First-principles data

Compound & Symmetry & System & Theory & Remark & Work function [eV] & experiment \\
\hline
Ir & Fm-3m & (320) surface, unreconstructed, vicinal to (110) & r2SCAN+rVV10 on rescaled PBEsol geometries & not checked against measurements & 5.0 & Ir (fcc, Fm-3m): work function = 5.27 eV (298 K) \\